Crystal & Space group & Case & Functional & Result & lab value \\
\hline
Cu3I2Cl & P21/c & - & r²SCAN+rVV10 & density 5.52 g/cm³; cohesive energy 3.05 eV/atom & - \\
AcTc$_{4}$Si$_{2}$ & #65 & - & PBE & density 8.93 g/cm³; energy above competing phases -120 meV/atom; cohesive energy 6.21 eV/atom; states at Fermi level 0.82 per eV per atom & - \\
Ba3Ta6Si4O26 & P-62m & - & r²SCAN & density 6.15 g/cm³; energy above competing phases -29 meV/atom; cohesive energy 6.98 eV/atom & - \\
TlScO$_{2}$ & #166 & - & r²SCAN & density 8.01 g/cm³; energy above competing phases 106 meV/atom; cohesive energy 5.50 eV/atom & - \\
Y$_{2}$Zr$_{3}$C$_{4}$ & #166 & - & r²SCAN & density 5.70 g/cm³; energy above competing phases 31 meV/atom; cohesive energy 6.97 eV/atom; states at Fermi level 0.29 per eV per atom & - \\
Ba2DyCu4O8 & Cmmm & - & r²SCAN & density 6.76 g/cm³; energy above competing phases -9 meV/atom; states at Fermi level 0.15 per eV per atom & - \\
NbRuAs & F-43m & - & r²SCAN & density 8.54 g/cm³; cohesive energy 5.80 eV/atom & - \\
NaSbSe2 & C2/c & - & r²SCAN+rVV10 & density 4.76 g/cm³; energy above competing phases -55 meV/atom; cohesive energy 3.08 eV/atom & NaSbSe2 (β, NaCl type, high-temperature modification, Fm-3m): density 4.73 g/cm³ (X-ray density) \\
NaTi$_{3}$P$_{4}$ & #166 & - & r²SCAN & density 3.50 g/cm³; cohesive energy 4.60 eV/atom; states at Fermi level 0.345 per eV per atom & - \\
Ca$_{3}$Ni$_{7}$In$_{2}$ & #160 & - & r²SCAN & density 6.67 g/cm³; cohesive energy 3.80 eV/atom; states at Fermi level 0.492 per eV per atom & - \\
CsZnF$_{3}$ & #194 & - & r²SCAN & density 4.72 g/cm³; energy above competing phases 10 meV/atom; cohesive energy 3.73 eV/atom & - \\
Pt$_{2}$B$_{2}$Xe & #139 & no spin & r²SCAN+rVV10 & density 7.35 g/cm³; cohesive energy 4.62 eV/atom; states at Fermi level 0.49 per eV per atom & - \\
ThAuSi & #187 & - & PBE & density 11.33 g/cm³; energy above competing phases -33 meV/atom; cohesive energy 5.42 eV/atom; states at Fermi level 0.88 per eV per atom & - \\
CuCr$_{2}$O$_{7}$ & #15 & - & r²SCAN+U & density 3.23 g/cm³ & - \\
Ir$_{5}$Ga$_{4}$Sn & #123 & - & r²SCAN & density 15.53 g/cm³; energy above competing phases 66 meV/atom; cohesive energy 5.35 eV/atom; states at Fermi level 0.18 per eV per atom & - \\
Ba$_{2}$IrPtGa$_{2}$ & #187 & - & r²SCAN+rVV10 & density 8.57 g/cm³; energy above competing phases 79 meV/atom; cohesive energy 4.68 eV/atom; states at Fermi level 0.80 per eV per atom & - \\
ThCo$_{3}$ & #12 & - & r²SCAN & density 11.11 g/cm³; energy above competing phases 50 meV/atom; cohesive energy 5.08 eV/atom; states at Fermi level 0.79 per eV per atom & - \\
CrMoO$_{4}$(P$_{2}$O$_{7}$) & #11 & - & r²SCAN+rVV10 & density 3.45 g/cm³; cohesive energy 5.25 eV/atom & - \\
UWO$_{6}$ & #75 & - & r²SCAN+D4 & density 6.96 g/cm³ & - \\
Na$_{5}$IO$_{6}$ & #12 & - & r²SCAN+rVV10 & density 3.89 g/cm³; energy above competing phases -199 meV/atom; cohesive energy 3.53 eV/atom & - \\
Sm6Cu16Al7 & R3m & - & r²SCAN & density 7.36 g/cm³; energy above competing phases 55 meV/atom; states at Fermi level 0.50 per eV per atom & - \\
CdPdTe & #216 & - & PBE & density 8.22 g/cm³; cohesive energy 2.63 eV/atom; states at Fermi level 0.29 per eV per atom & - \\
PbTi(BO$_{3}$)$_{2}$ & #148 & - & r²SCAN+rVV10 & density 5.49 g/cm³; energy above competing phases 26 meV/atom; cohesive energy 6.39 eV/atom & - \\
B19 VPt & - & no spin & r²SCAN+rVV10 & density 14.71 g/cm³; cohesive energy 6.13 eV/atom; states at Fermi level 0.91 per eV per atom & - \\
Cu$_{2}$As & #189 & - & r²SCAN & density 7.78 g/cm³; cohesive energy 3.41 eV/atom; states at Fermi level 0.477 per eV per atom & - \\
BaSeS & #123 & - & r²SCAN+rVV10 & density 4.54 g/cm³; cohesive energy 4.26 eV/atom & - \\
SmMgAu$_{2}$ & #225 & - & r²SCAN & density 11.09 g/cm³; states at Fermi level 0.61 per eV per atom & - \\
TiGeO$_{4}$ & #30 & - & r²SCAN & density 5.26 g/cm³; energy above competing phases 34 meV/atom; cohesive energy 5.83 eV/atom & - \\
WSeBr & #216 & - & r²SCAN & density 8.48 g/cm³; energy above competing phases 81 meV/atom; cohesive energy 4.46 eV/atom & - \\
Ta$_{7}$Mo$_{2}$Sn & #129 & - & r²SCAN+rVV10 & density 14.72 g/cm³; cohesive energy 7.43 eV/atom; states at Fermi level 0.89 per eV per atom & - \\
LiBaGe$_{2}$ & #62 & - & PBE & density 4.64 g/cm³; energy above competing phases -27 meV/atom; cohesive energy 3.29 eV/atom; states at Fermi level 0.28 per eV per atom & - \\
PbZrSi$_{2}$O$_{8}$ & #12 & - & r²SCAN+rVV10 & density 5.96 g/cm³; energy above competing phases 50 meV/atom; cohesive energy 6.17 eV/atom & - \\